*CHNC(CH3)NC + *O → *CNC(CH3)NC + *OH on Ru(0001) / optB88-vdW//rev-vdW-DF2 (remark: the same calculation in rev-vdW-DF2 missed its lab check) / E_TS − E_IS, with the reactants adsorbed separately as the initial state: 1.76 eV
reaction of adsorbed MoCl4 with adsorbed Zn to give adsorbed MoCl3 and adsorbed ZnCl on Mo(110) pre-covered with 14.3 Zn atoms per nm², surface cell area 1.12 nm² / r²SCAN+rVV10//rev-vdW-DF2 (remark: the same calculation in rev-vdW-DF2 missed its lab check on clean surfaces' barriers) / E_TS − E_IS, with the reactants adsorbed separately as the initial state: 0.79 eV